Simulation summary

A freestanding sheet of ordered Ga0.5Al0.5Te was studied in HSE06@PBE (remark: doubtful), where its electron affinity equals 3.08 eV.